First-principles data

Calculations on the (110) surface plane of full-Heusler Fe2GeMn (7.9 Å thin film) with DFT (LDA) (remark: doubtful: it includes the strain energy of another functional's geometry) yield a specific surface energy of 2.52 J m-2.

With PET-OMat-S (machine-learned potential), we obtain for the (0001) surface of Mn3Ga4 [R-3m] (6.5 Å film) a specific surface energy of 1.14 J m-2.

Calculations on the (110) surface plane of CuHfPd [P4/mmm, #123] (9.5 Å thin film) with DFT-r2SCAN yield a specific surface energy of 1.70 J m-2.

With DFT-PBEsol, we obtain for the (10-10) surface plane of In6MgSn2 [P-3m1, #164] (9.0 Å thin film) a specific surface energy of 0.39 J m-2.

Calculations on the (010) surface plane of BiClO2Sr [P2_1/m, #11] (6.3 Å thin film) with TM (remark: doubtful: it includes the strain energy of another functional's geometry) yield a specific surface energy of 0.62 J m-2.

With SevenNet-0 (machine-learned potential), we obtain for the (100) surface plane of NpOSe [P4/nmm, #129] (5.7 Å thin film) a specific surface energy of 0.87 J m-2.

With WC, we obtain for the (010) surface plane of Pb3SSeTe [P2_1/m, #11] (8.7 Å thin film) (remark: doubtful: it includes the strain energy of another functional's geometry) a specific surface energy of 0.36 J m-2.

With SOGGA, we obtain for the (0001) surface plane of Au8PdZn6 [R-3, #148] (10.6 Å thin film) (remark: doubtful: it includes the strain energy of another functional's geometry) a specific surface energy of 0.92 J m-2.

Calculations on the (001) surface plane of RbSb [P2_12_12_1, #19] (19.1 Å thin film) with SevenNet-l3i5 (machine-learned potential) yield a specific surface energy of 0.07 J m-2.

With vdW-DF3-opt1, we obtain for the (100) surface of ZrPt8 [I4/mmm] (8.4 Å film) (remark: doubtful: it includes the strain energy of another functional's geometry) a specific surface energy of 2.48 J m-2.

With MEAM (force field), we obtain for the (10-10) surface of CoNi3 [R-3m] (4.2 Å film) a specific surface energy of 1.94 J m-2.

Calculations on the (100) surface plane of AlMg4Pd [I422, #97] (6.7 Å thin film) with DFT-HSE06 (remark: doubtful: it includes the strain energy of another functional's geometry) yield a specific surface energy of 0.94 J m-2.

Calculations on the (10-10) surface plane of Ag6Ba2La [P6/mmm, #191] (7.2 Å thin film) with AM05 (remark: doubtful: it includes the strain energy of another functional's geometry) yield a specific surface energy of 0.81 J m-2.

With DFT-HSE06, we obtain for the (11-20) surface plane of AlAs3Ga3Sb [R3m, #160] (10.2 Å thin film) a specific surface energy of 0.61 J m-2.

Calculations on the (110) surface plane of CoNi3Sc4 [P4/mmm, #123] (4.4 Å thin film) with PET-OMat-S (machine-learned potential) yield a specific surface energy of 1.20 J m-2.

In the lab, CCaO3 (R-3c) shows a surface energy of 0.23 J/m² (experimental). Calculations on the (001) surface plane of aragonite (CCaO3) (11.9 Å thin film) with MS-PBEl (remark: doubtful: it includes the strain energy of another functional's geometry) yield a specific surface energy of 0.58 J m-2.